First-principles data

r²SCAN predicts that Ca2Ag3InGe4 (P-4m2) has a heat of formation of -0.27 eV/atom.

r²SCAN+rVV10 predicts that Ir(SH)Se (#156) has a heat of formation of -0.32 eV/atom.

r²SCAN gives Cu3Bi (Pm-3m) a heat of formation of 0.30 eV/atom.

r²SCAN gives Zr₂NiGe₂ (#12) a heat of formation of -0.84 eV/atom.